DFT results

NbMoCr2Al2C2 (P3m1, trigonal), 2:2 superlattice
functional: LDA
remark: doubtful: differences from other cells or methods may come from unequal k-meshes, smearings or other settings
average DOS within approximately ±0.4 eV of the Fermi level: 0.668 states/eV per atom

L10 PdPt, 1:1 superlattice
functional: revPBE
remark: doubtful
average DOS within approximately ±0.4 eV of the Fermi level: 1.606 states/eV per atom

TiNbRu2Al4 (P-4m2)
functional: LAK
average DOS within approximately ±0.4 eV of the Fermi level: 0.342 states/eV per atom

intermetallic Fe2CoNi2 (Cm, monoclinic)
functional: RPBE
average DOS within approximately ±0.4 eV of the Fermi level: 1.003 states/eV per atom
spin polarization near the Fermi level: -59.00 %
maximum local spin moment: 2.691 μ_B

C15 HfV2 (Fd-3m)
functional: r²SCAN
average DOS within approximately ±0.4 eV of the Fermi level: 2.154 states/eV per atom

ZrTiNbN3 (P3m1)
functional: GGA-PBE
average DOS within approximately ±0.4 eV of the Fermi level: 0.397 states/eV per atom

HfNb2TiSi8 (Amm2)
functional: r²SCAN
average DOS within approximately ±0.4 eV of the Fermi level: 0.380 states/eV per atom

HfZrCN (P3m1, trigonal), 1:1 superlattice
functional: GGA-PBEsol
average DOS within approximately ±0.4 eV of the Fermi level: 0.326 states/eV per atom

intermetallic NbWMo (Fmm2, orthorhombic)
functional: GGA-PBE
average DOS within approximately ±0.4 eV of the Fermi level: 0.509 states/eV per atom

intermetallic Co2Ni2CuPd (P3m1, trigonal), 2:2 superlattice
functional: GGA-PBE
average DOS within approximately ±0.4 eV of the Fermi level: 1.175 states/eV per atom
spin polarization near the Fermi level: -67.73 %
maximum local spin moment: 1.840 μ_B

AuNiPdIn (P3m1)
functional: GGA-PBEsol
remark: doubtful
average DOS within approximately ±0.4 eV of the Fermi level: 0.872 states/eV per atom

B2 MgAu (Pm-3m)
functional: GGA-PBE
average DOS within approximately ±0.4 eV of the Fermi level: 0.282 states/eV per atom